Computed values

B3LYP-D4/C-PCM predicts that the second transition state for Si–O bond breaking in SiO2 wet etching by aqueous F⁻ (cluster model Si(OSiH3)(OH)2-OSiH3) (no further explicit waters, etchant at 1 mol/L, associative path; at this point: Si-O breaks) has an internuclear distance of the scissile Si–O bond to the leaving group of 2.449 angstrom and a magnitude of the unstable-mode frequency of 112 1/cm.

rev-vdW-DF2 predicts that C absorbed interstitially just under the Al-terminated Al3Ta(110) surface (1.4 carbon atoms per nm², in the most stable of the sites lying up to 2.15 Å under the surface) has a signed vertical distance of C above the clean slab's top atoms of -2.51 angstrom, a closest carbon–aluminum contact distance of 2.04 angstrom, a closest carbon–tantalum contact distance of 2.05 angstrom and a net Bader charge of C of -2.64 e.